A magnesium-for-silicon substitution complexed with a silicon-on-nitrogen antisite (Mg_Si–Si_N) in beta-Si₃N₄ (N site with 3 Si ligands, mean bond length 1.73 Å, net spin moment 0 μB when the charge is +1 and 1 μB when it is 0) was studied in DD-r2SCAN, where its mass-weighted displacement ΔQ between the charge states (+1/0) equals 2.16 amu^½ Å and its largest displacement of an atom between the charge states (+1/0) equals 0.27 Å.